W6PbGe2P3 in Cmm2
functional: DFT (r2SCAN)
mean distance from Pb to its 14 nearest neighbours: 3.003 Å